r2SCAN+rVV10 predicts that RbZn2NpCl8 (space group R-3) has a size of the spin moment per neptunium atom with spin-orbit interaction included of 3.56 Bohr magnetons and a net spin moment μS from a spin-orbit calculation of 3.88 μB per formula unit. r2SCAN+U predicts that InVCl2F (space group P4/mmm) has a DOS effective mass md* of the conduction band of 0.30 m0, a Nc at 300 K of 4.1e+18 cm⁻³, an E(next same-spin CB) − E(lowest CB) of 0.98 eV, a valence-band hole effective mass of 9.6 m0, a hole density-of-states effective mass of 19 m0 and a VB effective density of states at 300 K of 2.1e+21 cm⁻³. DFT-HSE06 predicts that Li2AgNiF6 (space group P1) has a calculated Eg of 2.25 eV. DFT-r2SCAN predicts that Sr4Al6O12(SO4) (space group I-43m) has a zz component of the Sr electric-field-gradient tensor in its principal axis system of 8.03 ×10²¹ V/m², a η of the EFG at Sr of 0.00, a magnitude of the Sr quadrupole coupling constant of 59.2 MHz, a frequency of the uppermost Sr NQR line of 9.87 MHz, a zz component of the Al electric-field-gradient tensor in its principal axis system of 1.07 ×10²¹ V/m² and a η of the EFG at Al of 0.00. r2SCAN shifted to the HSE06 gap gives lithium dysprosium double tungstate (space group P2/c) (remark: 4f levels left out) a direct absorption edge (α = 1 μm⁻¹) of 5.27 eV, a calculated absorption edge offset above Eg of 0.16 eV, a direct absorption edge (α = 10 μm⁻¹) of 5.36 eV, a direct absorption coefficient at 589 nm of 0.00 per μm and a η_max of an ideal 0.5 μm thick solar cell (direct transitions only) of 0.0 %. DFT-r2SCAN gives Mg3Zr3N (space group Fd-3m) a number of interstitial electrons per formula unit of 1.05. r2SCAN+U shifted to the HSE06 gap predicts that Co5Mn3O16 (space group Cm) has a refractive index at 589 nm for light polarized at 39° to a of 3.29, a refractive index nb at 589 nm of 3.56 and a n at 589 nm along the indicatrix axis 40° from the crystallographic c axis of 3.67. DFT-r2SCAN gives Sc3Mg3In2 (space group Amm2) a Sc 3d PDOS at EF (states/eV/Sc atom) of 0.78, an In 5s PDOS at EF (states/eV/In atom) of 0.013 and an In 5p PDOS at EF (states/eV/In atom) of 0.26.